Calculated properties

amorphous InGaZnO4, In atom (bonded to 5 O; 3.91 Å from the defect) at an O vacancy holding one H (charge -1; as H on metal; the missing O was bonded to 3 In and 1 Zn; nearest metals In at 1.7 Å, Zn at 1.7 Å, In at 2.1 Å, In at 2.5 Å and Ga at 3.6 Å) / LAK on r2SCAN geometries (remark: such values missed their lab check, which had only other elements; a learned potential made the glass; it may ionize in a larger cell; metals trap two of the electrons, and in HSE06 such forms are almost never as stable as charge +1) / quadrupole coupling constant C_Q of ¹¹⁵In 274 MHz
a-InGaZnO (In:Ga:Zn = 10:1:1), In atom (with a share of the trapped electrons; neighbours O at 2.08, 2.09 and 2.24 Å; nearest metal In at 2.92 Å; 1.36 Å from the defect) at an O vacancy (charge 0; the missing O was bonded to 4 In; nearest metals In at 1.4 Å, In at 2.1 Å, In at 2.2 Å, In at 2.5 Å and In at 3.8 Å) / LAK on r2SCAN geometries (remark: such values missed their lab check, which had only other elements; a learned potential made the glass; it may ionize in a larger cell) / quadrupole coupling constant C_Q of ¹¹⁵In 286 MHz / quadrupolar asymmetry 0.54
amorphous In-Ga-Zn oxide (In:Ga:Zn = 2:1:1), In atom (with a share of the trapped electrons; neighbours O at 2.19, 2.23, 2.25 and 2.26 Å; nearest metal Ga at 2.61 Å; 1.61 Å from the defect) at an O vacancy (charge 0; the missing O was bonded to 1 In and 2 Ga; nearest metals In at 1.6 Å, Ga at 1.7 Å, Ga at 2.2 Å, Zn at 3.4 Å and Zn at 3.5 Å) / LAK on r2SCAN geometries (remark: such values missed their lab check, which had only other elements; a learned potential made the glass) / quadrupole coupling constant C_Q of ¹¹⁵In 246 MHz / quadrupolar asymmetry 0.79
amorphous In-Ga mixed oxide with a molar In-to-Ga ratio of 1:1, In atom (bonded to 5 O at 2.08 to 2.17 Å), no defects, quench #8 / DFT-r2SCAN (remark: such values missed their lab check, which had only other elements; a learned potential made the glass) / quadrupole coupling constant C_Q of ¹¹⁵In 172 MHz / quadrupolar asymmetry 0.37
amorphous In-Ga-Zn oxide (In:Ga:Zn = 4:1:1), In atom (bonded to 6 O; 3.91 Å from the defect) at an O vacancy holding two H (charge +2; as one H on metal and a hydroxyl; the missing O was bonded to 4 In; nearest metals In at 2.1 Å, In at 2.3 Å, In at 2.5 Å, In at 2.6 Å and Ga at 3.3 Å) / LAK on r2SCAN geometries (remark: such values missed their lab check, which had only other elements; a learned potential made the glass) / quadrupole coupling constant C_Q of ¹¹⁵In -212 MHz
a-InGaZnO (In:Ga:Zn = 1:3:2), In atom (bonded to 5 O; 2.82 Å from the defect) at interstitial H (charge -1; as a hydroxyl; nearest metals Ga at 2.4 Å, Ga at 2.7 Å, Ga at 2.7 Å, Zn at 2.7 Å and Zn at 2.7 Å) / LAK on r2SCAN geometries (remark: such values missed their lab check, which had only other elements; a learned potential made the glass; metals trap two of the electrons, and in HSE06 such forms are almost never as stable as charge +1; includes a lasting rearrangement of the glass) / quadrupole coupling constant C_Q of ¹¹⁵In -108 MHz
a-InGaZnO (In:Ga:Zn = 3:1:2), In atom (bonded to 6 O; to 5 O without the defect; 2.93 Å from the defect) at an O vacancy (charge +2; the missing O was bonded to 2 In, 1 Ga and 1 Zn; nearest metals In at 1.9 Å, Ga at 2.0 Å, In at 2.6 Å, In at 2.9 Å and Zn at 3.2 Å) / LAK on r2SCAN geometries (remark: such values missed their lab check, which had only other elements; a learned potential made the glass; includes a lasting rearrangement of the glass) / quadrupole coupling constant C_Q of ¹¹⁵In 202 MHz
amorphous In-Ga-Zn oxide (In:Ga:Zn = 5:1:3), In atom (bonded to 5 O and 1 H; to 6 O without the defect; 1.89 Å from the defect) at interstitial H (charge -1; as H on metal; nearest metals Zn at 1.7 Å, In at 1.9 Å, Zn at 2.6 Å, In at 3.2 Å and In at 3.3 Å) / HSE06 on r2SCAN geometries (remark: such values missed their lab check, which had only other elements; a learned potential made the glass; usually not the lowest form at this charge; includes a lasting rearrangement of the glass) / quadrupole coupling constant C_Q of ¹¹⁵In 188 MHz